{"compound": "NbOI2", "space_group": "C2", "system": "sheet, 3 layers", "method": "PBE+D3(BJ)", "electron affinity [eV]": 4.43}
{"compound": "zinc-blende InSb", "space_group": "F-43m", "system": "(110) surface, 9.4 Å film", "method": "revPBE", "electron affinity [eV]": 3.71, "measured": "electron affinity 4.59 eV (single crystal, (110) face, photoelectric threshold minus gap)"}
{"compound": "HfGeO4", "space_group": "No. 119", "system": "(1 0 0)-oriented surface, 7.7 Å thin film", "method": "PBE", "electron affinity [eV]": 4.05}
{"compound": "Sc2O3", "space_group": "No. 12", "system": "(1 0 0)-oriented surface, 5.6 Å thin film", "method": "PBEsol", "electron affinity [eV]": 2.59}
{"compound": "ScGaAlN3", "space_group": "No. 107", "system": "(1 1 0)-oriented surface, 4.3 Å thin film", "method": "LDA", "electron affinity [eV]": 3.18}
{"compound": "InGaNSb", "space_group": "No. 156", "system": "(11-20)-oriented surface, 5.8 Å thin film", "method": "PBE", "electron affinity [eV]": 4.51}
{"compound": "trigonal SbI3", "system": "two-dimensional (2D) nanosheet, 3 ML", "method": "HSE06", "electron affinity [eV]": 3.83}
{"compound": "ordered Sc0.5In0.5N", "space_group": "No. 123", "system": "(1 1 0)-oriented surface, 11.5 Å thin film", "method": "r2SCAN+SOC", "electron affinity [eV]": 3.66}
{"compound": "Ta2O5", "space_group": "No. 65", "system": "(1 1 0)-oriented surface, 11.1 Å thin film", "method": "optB88-vdW", "electron affinity [eV]": 4.21, "measured": "Ta2O5 (phase not stated): electron affinity 3.3 eV"}
{"compound": "SiO2", "space_group": "Pna21", "system": "(010) surface, 10.7 Å film", "method": "PBE", "electron affinity [eV]": 4.34, "measured": "SiO2 (phase not stated): electron affinity 0.9 eV"}
{"compound": "In2PBr", "space_group": "No. 31", "system": "two-dimensional (2D) nanosheet, 2 ML", "method": "HSE06@PBE", "electron affinity [eV]": 5.23}
{"compound": "B1 ZnO", "system": "(0 0 1)-oriented surface, 12.8 Å thin film", "method": "r2SCAN", "electron affinity [eV]": 3.87, "measured": "ZnO (P63mc): electron affinity 4.2 eV"}
{"compound": "ordered Zr0.5Ti0.5O2", "space_group": "No. 4", "system": "(1 0 0)-oriented surface, 9.9 Å thin film", "method": "revTPSS", "electron affinity [eV]": 4.59}
{"compound": "HfTiO4", "space_group": "I-4m2", "system": "(100) surface, 7.8 Å film", "method": "PBE", "electron affinity [eV]": 3.89}
{"compound": "ordered Ba0.5Sr0.5O2", "space_group": "No. 31", "system": "(1 0 0)-oriented surface, 10.1 Å thin film", "method": "PBE+D3(BJ)", "electron affinity [eV]": 1.00}
{"compound": "ZnGeCl6", "system": "V_{Zn}^{0} in a sheet, cell size N_atoms = 32", "method": "HSE03", "electron affinity [eV]": 7.99}
{"compound": "rutile MgF2", "system": "(0 0 1)-oriented surface, 7.6 Å thin film", "method": "rVV10", "electron affinity [eV]": 2.21}
{"compound": "MgCd2Se3", "space_group": "No. 186", "system": "(10-10)-oriented surface, 11.3 Å thin film", "method": "revPBE", "electron affinity [eV]": 4.24}
{"compound": "ordered Mg0.25Zn0.75O", "space_group": "No. 38", "system": "(0 1 0)-oriented surface, 7.9 Å thin film", "method": "PBE", "electron affinity [eV]": 5.80}
{"compound": "InGa2As3", "space_group": "No. 44", "system": "(1 0 0)-oriented surface, 8.1 Å thin film", "method": "HSEsol", "electron affinity [eV]": 3.77}
{"compound": "HgSbS3", "system": "two-dimensional (2D) nanosheet", "method": "PBEsol+D3", "electron affinity [eV]": 4.77}
{"compound": "WSeTe", "system": "V_{Te}^{0} in a sheet, cell size N_atoms = 36", "method": "r2SCAN", "remark": "doubtful", "electron affinity [eV]": 3.84}
{"compound": "ordered Ga0.5Al0.5P", "space_group": "No. 156", "system": "(11-20)-oriented surface, 9.7 Å thin film", "method": "PW91", "electron affinity [eV]": 3.85}
{"compound": "MgO", "system": "(0 0 1)-oriented surface, 8.4 Å thin film", "method": "PBE+D2", "electron affinity [eV]": 1.63, "measured": "MgO (Fm-3m): electron affinity 0.85 eV"}
{"compound": "4H-SnS2", "system": "two-dimensional (2D) nanosheet, layer number N = 1", "method": "r2SCAN+D3(BJ)", "electron affinity [eV]": 5.18, "measured": "SnS2 (P-3m1): electron affinity 4.16 eV (single crystal, 300 K, slight surface contamination, possible band bending, XPS and IPES)"}
{"compound": "Cs2ClBr", "space_group": "R-3m", "system": "(10-10) surface, 7.4 Å film", "method": "PBEsol", "electron affinity [eV]": 1.37}
{"compound": "MoSeTe", "system": "two-dimensional (2D) nanosheet", "method": "PBEsol", "remark": "doubtful", "electron affinity [eV]": 4.80}
{"compound": "BaS2", "space_group": "No. 65", "system": "(1 0 0)-oriented surface, 8.6 Å thin film", "method": "PBEsol+D3", "electron affinity [eV]": 2.42}
{"compound": "GaAl2P3", "space_group": "Imm2", "system": "(010) surface, 11.6 Å film", "method": "PBE+D3(BJ)", "electron affinity [eV]": 4.29}
{"compound": "ordered In0.8Ga0.2As", "space_group": "No. 44", "system": "(0 1 0)-oriented surface, 10.8 Å thin film", "method": "PBEsol+D3", "electron affinity [eV]": 4.23}
{"compound": "ordered InP0.6Sb0.4", "space_group": "No. 160", "system": "(11-20)-oriented surface, 6.5 Å thin film", "method": "PBE0", "electron affinity [eV]": 3.96}
{"compound": "AlBN2", "space_group": "P3m1", "system": "(11-20) surface, 7.1 Å film", "method": "LDA", "electron affinity [eV]": 2.68}